First-principles data

HfSnO3 (hafnium tin oxide) in R-3 (for T = 300 K) was studied in r2SCAN+rVV10, where its wavenumber below which vibrational modes carry 50% of the heat current equals 34 cm⁻¹ and its wavenumber below which vibrational modes carry 90% of the heat current equals 89 cm⁻¹.